Calculated properties

dissociation of gaseous WO2I2⁺ into WO2I and I⁺ / ωB97M-V//ωB97X-D3(BJ) (remark: not checked against measurements; includes a large, rough spin-orbit shift) / dissociation energy (T = 0 K): 3.24 eV
gas-phase dissociation SnCl3(OiPr)⁻ → SnCl2(OiPr)⁻ + Cl / ωB97M-V//ωB97X-D3(BJ) (remark: not checked against measurements) / dissociation energy (T = 0 K): 1.98 eV
SiF3(SH)⁻(g, loosely bound complex) → SiF2(SH)⁻(g) + F(g) / ωB97M-V//ωB97X-D3(BJ) (remark: not checked against measurements) / dissociation energy (T = 0 K): 4.44 eV
dissociation of gaseous RuOBr2⁺ into RuOBr and Br⁺ / ωB97M-V//ωB97X-D3(BJ) (remark: not checked against measurements; a ground state's spin is unsure) / dissociation energy (T = 0 K): 4.96 eV
gas-phase dissociation GeH3(NHMe)⁺ → GeH3⁺ + NHMe / ωB97M-V//ωB97X-D3(BJ) (remark: not checked against measurements) / dissociation energy (T = 0 K): 2.89 eV
gas-phase dissociation BCl(NEt2)⁺ → BCl⁺ + NEt2 / ωB97M-V//ωB97X-D3(BJ) (remark: not checked against measurements) / dissociation energy (T = 0 K): 7.48 eV
removal of one neutral fluorine atom from gaseous MoFCl5⁻ to leave MoCl5⁻ / ωB97M-V//ωB97X-D3(BJ) (remark: not checked against measurements; far from the other functionals) / dissociation energy (T = 0 K): 3.27 eV
gas-phase dissociation Ru(EtCp)(CO)2⁺ (rearranged) → Ru(EtCp)(CO)⁺ + CO / ωB97M-V//ωB97X-D3(BJ) (remark: not checked against measurements; far from the other functionals) / dissociation energy (T = 0 K): 1.79 eV
the gas-phase dissociation BH2I⁻ → BH2 + I⁻ / ωB97M-V//ωB97X-D3(BJ) (remark: not checked against measurements) / dissociation energy (T = 0 K): 1.25 eV
gas-phase dissociation Sn(hmds)2⁺ → Sn(hmds)⁺ + hmds, hmds: bis(trimethylsilyl)amido / ωB97M-V//ωB97X-D3(BJ) (remark: not checked against measurements) / dissociation energy (T = 0 K): 1.80 eV
AuCl(CO)⁻(g) → Au(CO)(g) + Cl⁻(g) / ωB97M-V//ωB97X-D3(BJ) (remark: not checked against measurements) / dissociation energy (T = 0 K): 1.89 eV
Cu(PF3)⁺ → Cu⁺ + PF3 (gas phase) / ωB97M-V//ωB97X-D3(BJ) (remark: not checked against measurements) / dissociation energy (T = 0 K): 1.60 eV
the gas-phase dissociation Ta(NtBu)F3⁺ → TaF3 + NtBu⁺ (rearranged) / ωB97M-V//ωB97X-D3(BJ) (remark: not checked against measurements) / dissociation energy (T = 0 K): 2.57 eV
the gas-phase dissociation TeMe(NCO)⁺ → TeMe + NCO⁺ / ωB97M-V//ωB97X-D3(BJ) (remark: not checked against measurements) / dissociation energy (T = 0 K): 6.00 eV
gas-phase dissociation HfI(NMe2)3⁺ → Hf(NMe2)3 + I⁺ / ωB97M-V//ωB97X-D3(BJ) (remark: not checked against measurements; includes a large, rough spin-orbit shift) / dissociation energy (T = 0 K): 7.04 eV
Au(NH3)⁺ → Au⁺ + NH3 (gas phase) / ωB97M-V//ωB97X-D3(BJ) (remark: not checked against measurements) / dissociation energy (T = 0 K): 2.76 eV
NbI2⁻(g) → NbI(g) + I⁻(g) / ωB97M-V//ωB97X-D3(BJ) (remark: not checked against measurements) / dissociation energy (T = 0 K): 2.49 eV
gas-phase dissociation MoOCl(OEt)⁻ → MoCl(OEt)⁻ + O / ωB97M-V//ωB97X-D3(BJ) (remark: not checked against measurements) / dissociation energy (T = 0 K): 6.80 eV
TaCl4(NSi2H6)⁻(g) → TaCl3(NSi2H6)(g) + Cl⁻(g) / ωB97M-V//ωB97X-D3(BJ) (remark: not checked against measurements) / dissociation energy (T = 0 K): 2.69 eV
gas-phase dissociation ZnMe2(py)⁻ → ZnMe(py)⁻ (as loosely held pieces) + CH3, py: pyridine / ωB97M-V//ωB97X-D3(BJ) (remark: not checked against measurements) / dissociation energy (T = 0 K): 2.83 eV
dissociation of gas-phase VCl2⁺ into VCl⁺ and Cl / ωB97M-V//ωB97X-D3(BJ) (remark: not checked against measurements) / dissociation energy (T = 0 K): 2.98 eV
SbCl2(NCO)⁻(g) → SbCl(NCO)(g) + Cl⁻(g) / ωB97M-V//ωB97X-D3(BJ) (remark: not checked against measurements) / dissociation energy (T = 0 K): 1.74 eV
dissociation of rearranged SnCl3(O2CH)⁺ into SnCl2(O2CH)⁺ and Cl in the gas phase / ωB97M-V//ωB97X-D3(BJ) (remark: not checked against measurements) / dissociation energy (T = 0 K): 0.89 eV
loss of CO⁺ from gaseous Ru(CO)3(PH3)⁺ to leave neutral Ru(CO)2(PH3) / ωB97M-V//ωB97X-D3(BJ) (remark: not checked against measurements) / dissociation energy (T = 0 K): 9.24 eV